Computed values

We ran a learned potential, which relaxed it where DFT didn't on BeCoP [#216] and found that its MLIP-relaxed volume is 11.12 A^3/atom, its ΔE_f (MLIP-only relaxation) is -0.300 eV atom⁻¹ and its MLIP E_hull (MLIP-relaxed structure) is 168 meV per atom.

We ran the learned potential PET-MAD, at its own relaxed structure and not DFT's on TiO3H2 [#38] and found that its MLIP-relaxed volume is 8.64 A^3/atom, its ΔE_f (MLIP-only relaxation) is -2.111 eV atom⁻¹ and its MLIP E_hull (MLIP-relaxed structure) is 83 meV per atom.

We ran a learned potential, which relaxed it where DFT didn't on Ru2YB2C [#139] and found that its MLIP-relaxed volume is 12.25 A^3/atom, its ΔE_f (MLIP-only relaxation) is -0.332 eV atom⁻¹ and its MLIP E_hull (MLIP-relaxed structure) is 143 meV per atom.

When NaSb [#123] is calculated with a learned potential, which relaxed it where DFT didn't, the MLIP-relaxed volume is 25.06 A^3/atom, the ΔE_f (MLIP-only relaxation) is -0.374 eV atom⁻¹ and the MLIP E_hull (MLIP-relaxed structure) is 29 meV per atom.